{"formula": "GeO₂ doped to 10^16 cm⁻³ with gallium, grown at 900 °C in 10^0 bar of hydrogen with the anion chemical potential a fraction 1 of the way from the anion-poor to the anion-rich limit, and subsequently annealed at 900 °C", "xc": "VASP (PBEsol with hybrid band edges)", "remark": "hydrogen from H2 or its compound with the anion, whichever gives it the lower chemical potential", "acceptor level above the valence band maximum [eV]": 0.178}